Computed values

We ran ωB97M-V/SMD//B3LYP-D4 on the third transition state in the aqueous cleavage of the Si-O bond of SiF3-OSiH3 (a cluster model of SiO2) by water (helped by F⁻) (3 further explicit waters, etchant at 1 mol/L, associative path; at this point: 2 H transfers) and found that its WBI(Si–O_leaving) is 0.50, its net atomic charge of the silicon centre from intrinsic atomic orbitals is 1.95 e and its charge of the departing O atom in the intrinsic atomic orbital basis is -1.00 e.

We ran r2SCAN+rVV10 on one CH4 molecule in amorphous SiBCN containing 8 atomic percent hydrogen (modeled as Si28B24N54C8H10) (saddle-point configuration at the bottleneck of a single glass model, ring made of 8 Si, 3 B and 11 N, centered 1.61 Å from the nearest atom of the undeformed glass, closest gas–glass pair H–H at 1.89 Å) (remark: the glass is a bond-switching model; for the intact gas, which may also react with the glass) and found that its highest harmonic vibrational wavenumber of the guest in the rigid glass is 3270 1/cm, its 2nd highest harmonic normal-mode frequency of the gas species with the glass network fixed is 3220 1/cm, its 3rd highest harmonic eigenfrequency of the guest with the glass immobilised is 3170 1/cm, its 4th highest harmonic frequency of the guest (host atoms fixed) is 3030 1/cm, its 5th highest harmonic frequency of the guest (host atoms fixed) is 1590 1/cm and its 6th highest harmonic frequency of the guest (host atoms fixed) is 1550 1/cm.

When 2H-MoSe2 (P63/mmc) doped on the Mo site to Nb/(Nb + Mo) = 12.5% (2.0×10²¹ cm⁻³) (ordered uncharged dopants in a bulk layered crystal, r2SCAN+rVV10-optimized lattice of the undoped material, spin-orbit effects ignored) is calculated with LAK on r2SCAN+rVV10 geometries (remark: not checked against measurements), the ΔE_VBM (doped minus undoped, host cores aligned) is 0.188 eV, the band-unfolding weight of the VBM state is 92 %, the fraction of the valence band edge state on niobium is 9.5 %, the valence-band-edge spin splitting ΔE_v (minority − majority) is 0.060 eV, the change in CBM energy due to doping, with the host atom cores as reference is 0.095 eV and the spectral weight P_Km(k) of the conduction band edge state is 93 %.

When a magnesium dopant on a gallium site in ZnInGaO4 [#160] (ordered structure, -1 charge state) is calculated with DFT-PBEsol, the smallest eigenvalue of the on-site force-constant matrix of Mg is 11.4 eV/Å², the on-site force constant of Mg along the intermediate principal axis is 13.1 eV/Å² and the maximum principal value of the onsite force-constant tensor Φ_ii of the magnesium atom is 13.1 eV/Å².

We ran HSE06-D3//r2SCAN+rVV10 on ZnEt2 adsorbed on hydroxylated monoclinic HfO2(001), with 7.6 bridging OH per nm² (molecularly adsorbed at 0.95 per nm²) (remark: not checked against measurements) and found that its adsorption energy, defined as E(adsorbate/surface) − E(surface) − E(free adsorbate) is -1.20 eV.

We ran r2SCAN+rVV10 on a full inhibitor layer of butanal (bound by butanal → C4H8O*) on Cu2O(100) with 5.6 bridging OH/nm² (model of native copper oxide) (1.43 nm² surface unit cell, packing density 5.6 molecules/nm²) (remark: this method missed its lab check on layers' densities and losses; sensitive to the site; this layer may not form) and found that its average energy change of the reaction per molecule is -0.50 eV and its reaction energy of putting back the most weakly held molecule is 0.12 eV.

We ran HSE06 on r2SCAN geometries on an O atom (bonded to 3 In and 1 Ga; 2.98 Å from the defect) at an O vacancy (charge 0; the missing O was bonded to 3 In; nearest metals In at 1.8 Å, In at 2.2 Å, In at 2.3 Å, In at 2.8 Å and Ga at 3.8 Å) in amorphous In-Ga oxide (In:Ga = 3:1) (remark: such values missed their lab check; a learned potential made the glass) and found that its ¹⁷O C_Q is 2.54 MHz.

When Ni substituting for W at the Σ7 (321)[-111] symmetric tilt grain boundary in bcc W (1 Ni per 0.38 nm² of GB, tension ⊥ GB, 0 K, fixed lateral cell, 60-site bicrystal, min. lateral size 5.5 Å, GB–GB distance 13 Å, ε = 0 at the clean bicrystal's length) is calculated with DFT (r2SCAN) (remark: not fully relaxed), the distance from the center of the largest void to the nearest nucleus at 12% strain is 2.7 Å and the largest lateral slip between neighbouring atoms (at 12% strain) is 1.5 Å.

When the reaction O-H* + O-Ru(C5H5)* → (O)2Ru* + CpH (later ligand exchange; following O-H* + RuCp2 → O-Ru(C5H5)* + CpH; the grafted Ru is bonded to one O and one OH of the surface) on amorphous SiO2 with 4.1 OH/nm² (periodic surface cell, 1.45 nm²) is calculated with RPBE//r2SCAN+rVV10 (remark: not checked against measurements; may be largely strain; one patch of a glass that a learned potential made), the ΔE to the non-interacting products (reaction energy) is 2.95 eV, the reaction energy with products still adsorbed is 0.95 eV and the E_des (product) is 2.00 eV.

When Y-doped monoclinic ZrO2 (P21/c) with Y on 12.5% of cation sites and charge-compensating vacancies on 3.12% of O sites (film constrained in plane to the (111) net of the polar phase, biaxially strained by +2%, own lowest-energy orientation, alloy modeled by one Zr28Y4O62 SQS) is calculated with DFT (LDA) (remark: not checked against measurements), the pseudocubic lattice parameter, shortest axis is 4.989 Å, the intermediate-length cell edge in the pseudocubic setting is 5.103 Å and the longest cell edge in the pseudocubic setting is 5.313 Å.

When a Zn atom (neighbours O at 1.88, 1.91 and 2.20 Å; nearest metal Ga at 2.74 Å; 4.56 Å from the defect) at an O vacancy holding one H (charge 0; as H on metal; the missing O was bonded to 3 Ga; nearest metals Ga at 1.9 Å, Ga at 1.9 Å, Ga at 2.5 Å, Ga at 3.3 Å and Ga at 3.3 Å) in a-InGaZnO (In:Ga:Zn = 1:3:2) is calculated with DFT (r2SCAN) (remark: not checked against measurements; a learned potential made the glass; the isotropic part lacks core polarization; this form is never the stable one in HSE06), the ⁶⁷Zn isotropic hyperfine parameter A_iso is 169 MHz, the smallest-magnitude principal value of the ⁶⁷Zn hyperfine tensor is 158 MHz, the ⁶⁷Zn hyperfine coupling A_yy (intermediate-magnitude principal value) is 164 MHz and the principal ⁶⁷Zn HFCC (largest in magnitude) is 186 MHz.

When ZB ZnO containing 4.17% sodium and 4.17% scandium (cation basis) (no applied stress, one SQS realization with cell contents Zn44Na2Sc2O48) is calculated with HSE06 on r2SCAN+rVV10 geometries (remark: not checked against measurements), the energy relative to the wurtzite phase is 36.4 meV per formula unit.

We ran r2SCAN+rVV10//rev-vdW-DF2 on O2_ads → 2 O_ads on Ir(111) (preadsorbed acac, 3.1 nm⁻²) (1.61 nm² cell, acac: acetylacetonate) (remark: the same calculation in rev-vdW-DF2 missed its lab check on clean surfaces' barriers; the layer rearranges into a lower form than its reference; the layer has a lower arrangement that the search missed; the barrier may be far too high, as the path may not begin at the reactant's lowest pose; counts from the reactant's rearranged layer; the top may be too high, as its layer is in a higher form than the reactant's; the search may have missed a lower arrangement of the layer) and found that its activation energy of the reverse reaction from the separately adsorbed products is 2.80 eV.

We ran r2SCAN-D4//ωB97X-D3(BJ) on dissociative ionization of gas-phase RuBr2(CO)3 by electron impact to give RuBr(CO)3⁺ + Br + 2e⁻ (remark: not checked against measurements) and found that its E_th (thermochemical, 0 K) is 10.59 eV.

We ran ωB97X-D3(BJ) on gaseous SnCl3(OiPr)⁺ (doublet, cation of: trichloro(isopropoxo)tin) (remark: the ion is at best metastable) and found that its Hirshfeld charge on Sn is 0.69 e, its Hirshfeld q_min(Cl) is -0.06 e, its max. Hirshfeld charge on one Cl atom is -0.04 e, its net Hirshfeld charge on the OiPr ligand is 0.47 e, its Hirshfeld spin population on the Sn atom is 0.01 and its least positive Hirshfeld spin population of any chlorine atom is 0.00.

When [Al(C5H7O2)2(H2O)2]⁺ in aqueous solution (octahedral, singlet, ligand bound by 4 carbonyl O; ligand, in any protonation state: acetylacetonate) is calculated with ωB97M-V/SMD//B3LYP-D4 with 12 explicit outer waters (remark: a structure keeps a stray imaginary mode), the total intrinsic atomic orbital (IAO) charge on the outer waters is 0.25 e.

We ran HSE06 on r2SCAN+rVV10 geometries on a monolayer of In2Se3 based on the α-In2Se3 structure (at -2% biaxial strain, in a form with sixfold metals and the middle anion centred (AbCaB), on the polar form's lattice) (remark: not checked against measurements; rough at this method's coarser settings) and found that its energy relative to the polar form is 115.44 meV per 5-atom cell.

We ran LAK on r2SCAN geometries on an In atom (bonded to 5 O; to 6 O without the defect; 2.55 Å from the defect) at interstitial H (charge -1; as a hydroxyl; nearest metals In at 2.6 Å, In at 2.6 Å, In at 2.8 Å, In at 2.9 Å and In at 3.0 Å) in a-InGaZnO (In:Ga:Zn = 10:1:1) (remark: such values missed their lab check, which had only other elements; a learned potential made the glass; it may ionize in a larger cell; metals trap two of the electrons, and in HSE06 such forms are almost never as stable as charge +1; includes a lasting rearrangement of the glass) and found that its C_Q (e²qQ/h) of ¹¹⁵In is -139 MHz.

When the etch step (*Ge)SiF3 + *Ge-F → *Ge + *Ge + SiF4(g) (SiF4 leaving, with a neighbour's F; once the site has reacted with 2 F2) on Si0.5Ge0.5(100)-(2×1), with one F on each dimer atom (reactant-state bonds at one Si centre: r(Si–F) = 1.56/1.59/1.59 Å, r(Si–Ge) = 2.36 Å, cell area = 1.22 nm²) is calculated with r2SCAN+rVV10 (remark: this method missed its lab check on barriers; one random arrangement of the alloy), the E_act is 0.60 eV and the E_a,rev (from the adsorbed products) is 1.32 eV.

We ran rev-vdW-DF2 on the reaction C2H2* → 2 CH* on Si-terminated MnP-type RhSi(011) (axes b < a < c) (remark: this method missed its lab check) and found that its activation energy (E_a) relative to the adsorbed reactant state is 2.44 eV and its energy of the activated complex relative to the reactant in the gas phase is 0.25 eV.

We ran r2SCAN+rVV10 on one Ru atom on substrate-free monolayer 1H-MoS2 with an isolated O_S point defect in the top S sublayer (adsorption site on approach from below) (remark: this method missed its lab check) and found that its atom height above the monolayer mid-plane is -2.71 Å.

When the transition state of the gas-phase protolysis SiH4 + HI → SiH3I + H2 (singlet path) is calculated with ωB97X-D3(BJ), the incipient H–H bond length is 0.88 Å and the Mayer bond-order index for the developing H-H bond is 0.48.

When interstitial Cu atom at an intrinsic stacking fault (ISF) on (111) in GaAs [#216] (defect charge of +1) is calculated with r2SCAN (VASP) (remark: not checked against measurements; uncertain by about 0.005 eV from the potential step across the fault), the minimum segregation energy over sites in the planar fault, for the side of the polar fault on which the defect has the lower energy, negative if bound to the fault is -0.089 eV.

We ran hybrid DFT (HSE06) on Cl on O's site in amorphous In-Zn oxide (In:Zn = 2:1) (at an O site originally bonded to In at 2.10 Å, In at 2.18 Å, In at 2.26 Å, In at 2.26 Å, Fermi level at the conduction band minimum, against ½Cl2 and ½O2) (remark: a learned potential made the glass; not checked against measurements; one site in one model) and found that its charged-state formation energy (q = +1) is 0.80 eV.